Within r²SCAN with half a core hole, an O atom (of a hydroxyl; neighbours Ga at 1.87 Å (which has 4 O), In at 2.22 Å (6 O); H at 0.980 Å; 0.98 Å from the defect) at interstitial H (charge +1; as a hydroxyl; nearest metals Ga at 2.4 Å, In at 2.7 Å, Ga at 2.8 Å, Zn at 2.9 Å and Ga at 2.9 Å) in low-density non-crystalline InGaZnO4 (mass density 5.53 g/cm³) (1 eV broadening, energies calibrated against the measured ZnO peak) (remark: such values missed their lab check; a learned potential made the glass) is found to have a leading-edge position of the O K-edge XAS at σ_abs = 0.25 Mb of 534.23 eV, a spectral centroid Ec of the oxygen K-edge absorption in the range 528 to 548 eV of 540.26 eV and an O K-edge NEXAFS peak energy (sole peak) of 539.3 eV.